Calculated properties

formula, symmetry, method, remark, ω_max(Γ) [1/cm]
SrSnN, P4/nmm, HSE06, without LO-TO splitting, 657
K3LaBr6, "C2/m, #12", PBEsol, without LO-TO splitting, 166